r²SCAN on HSE06 geometries run on wurtzite AlN in P63mc, Ru on Al's site, charge 0, spin 1/2, about C1 symmetry, nucleus: Al with 4 N at 1.88 to 1.89 Å, 3.15 Å from the atom with the most spin (remark: the isotropic part lacks core polarization) finished: ²⁷Al isotropic hyperfine coupling constant = 17.2 MHz, ²⁷Al anisotropic hyperfine constant b (A∥ = a + 2b) = 1.01 MHz
r²SCAN on HSE06 geometries run on alpha-aluminum oxide in R-3c, F dopant on an O site complexed with a C dopant on an O site, charge +1, spin 1, about C1 symmetry, nucleus: Al with 4 O at 1.80 to 1.91 Å, 1 F at 1.97 Å and 1 C at 2.09 Å, 2.09 Å from the atom with the most spin (remark: the ground state is unsure; the isotropic part lacks core polarization) finished: ²⁷Al isotropic hyperfine coupling constant = 42.5 MHz, ²⁷Al anisotropic hyperfine constant b (A∥ = a + 2b) = 6.98 MHz